Computed values

formula; space group; case; theory; result
Al0.254Pt0.746; Fm-3m; random alloy; DFT (r2SCAN); "heat of mixing -614.6 meV/atom; regular-solution interaction parameter -3.244 eV per shared site; density 16.88 g/cm3; deviation from Vegard's law, (V − V_Vegard)/V_Vegard -3.0 %"
HgxV1−xSe (x = 0.933); F-43m; randomly substituted solid solution; r2SCAN+rVV10; "heat of mixing -0.6 meV/atom; regular-solution interaction parameter -0.018 eV per shared site; net magnetic spin moment μ_spin 0.09 μB/atom; density 7.80 g/cm3; deviation from Vegard's law, (V − V_Vegard)/V_Vegard 0.3 %"